When an unsupported 6-cation-layer (100) slab cleaved from ferroelectric o-ZrO2 (Pca21) (polar axis c, 1×2 cell, bare, 1 Ba for Zr and 1 O vacancy per 51 Å² cell, dopants in the middle layers) is calculated with PBEsol on r2SCAN+rVV10 geometries (remark: not checked against measurements), the solution energy (taking up rock-salt BaO and giving off monoclinic ZrO2) is 1.249 eV per Ba and the magnitude of the change on doping in the vacuum-level step is 0.74 eV.